1. orthorhombic Mg₃La₃Cu₂AuZn₃ [Imm2]: AM05 (remark: doubtful: it includes the strain energy of another functional's geometry) enthalpy of mixing ΔH_mix from the F4̄3m end members MgLaCuZn and MgLaAuZn 1.467 meV/atom